Computed values

Ca3P2F4 in C2221 | r2SCAN meta-GGA | net moment 0.00 μB/atom
LiYSnBi in P4/nmm | r2SCAN meta-GGA | net moment 0.00 μB/atom
CoGa in R-3m | r2SCAN meta-GGA (remark: the magnetic order is undecided) | net moment 0.28 μB/atom
Ba2CuMoO6 in Cmc21 | r2SCAN+U | net moment 0.00 μB/atom
orthorhombic Bi2MoO6 | r2SCANh | net moment 0.00 μB/atom
Li2MgSn2Te4 in R-3m | r2SCAN+rVV10 | net moment 0.00 μB/atom
BiO2 in C2/c | r2SCAN+rVV10 | net moment 0.00 μB/atom
CdZnI4 in I41cd | r2SCAN+rVV10 | net moment 0.00 μB/atom
ScSbO4 in I41md | r2SCAN meta-GGA | net moment 0.00 μB/atom
GeSiB2As4O13 in P21 | HSE06 hybrid DFT | net moment 0.00 μB/atom
LiMgHfB6 in P-6m2 | r2SCAN meta-GGA | net moment 0.00 μB/atom
ordered GaTa0.5Nb1.5O6 in Cmm2 | r2SCAN meta-GGA | net moment 0.00 μB/atom
Mg2AgBi2 in C2/m | r2SCAN+rVV10 | net moment 0.00 μB/atom
ThMg3Ru4 in R-3m | r2SCAN meta-GGA | net moment 0.00 μB/atom
FeCrO3 in Pna21 | r2SCAN+U | net moment 0.00 μB/atom
Ac2CuSbSe5 in Pnma | r2SCAN+rVV10 | net moment 0.00 μB/atom
LiHoS2 in P-421m | r2SCAN+rVV10 (remark: 4f moments left out) | net moment 0.00 μB/atom
PaCoGe in P63mc | r2SCAN meta-GGA | net moment 0.00 μB/atom
SbTe in P-3m1 | r2SCAN+rVV10 | net moment 0.00 μB/atom
Li5AuB6C6 in R-3m | r2SCAN meta-GGA | net moment 0.00 μB/atom
tangeite CaCuVO4(OH) | r2SCAN meta-GGA (remark: the magnetic order is undecided) | net moment 0.11 μB/atom
Mn5Fe3Si16 in P4/mmm | r2SCAN meta-GGA (remark: the magnetic order is undecided) | net moment 0.10 μB/atom
Zn10Si9As14P2Te4 in C2 | r2SCANh | net moment 0.00 μB/atom
Ga3WMo3Se11 in P321 | r2SCAN+rVV10 | net moment 0.00 μB/atom
Ti6Ge2N9 in R-3m | r2SCAN meta-GGA | net moment 0.00 μB/atom
Li6La5Se8 in R-3m | r2SCAN+rVV10 | net moment 0.00 μB/atom
KV6S8 in P-3 | r2SCAN meta-GGA | net moment 0.00 μB/atom
ordered Sr0.5Ca0.5NiH3 in P4/nmm | r2SCAN meta-GGA | net moment 0.00 μB/atom
CuMnF6 in P-1 | r2SCAN+U | net moment 0.00 μB/atom
ZnBe2Te3 in I-4m2 | r2SCAN+rVV10 | net moment 0.00 μB/atom
Sc2SbTe in P63/mmc | r2SCAN+rVV10 | net moment 0.00 μB/atom
full-Heusler ScPd2Sn | r2SCAN meta-GGA | net moment 0.00 μB/atom